Simulation summary

Within r2SCAN+U, Mn3O5 in P-1, #2 is found to have a Mn 3d orbital occupancy per atom of 4.9, a manganese 3d band centre (filled states only, Fermi level at zero) of -4.79 eV, an O 2p orbital occupancy per atom of 5.0 and an oxygen 2p band centre (filled states only, Fermi level at zero) of -4.52 eV.
Ba2USe2S2 in I4/mmm was studied in r2SCAN+rVV10, where its Ba 5p orbital occupancy per atom equals 6.0, its barium 5p band centre (filled states only, Fermi level at zero) equals -14.24 eV, its U 6d orbital occupancy per atom equals 2.6, its U 5f orbital occupancy per atom equals 3.0, its uranium 5f band centre (filled states only, Fermi level at zero) equals -1.37 eV and its Se 4p orbital occupancy per atom equals 5.0.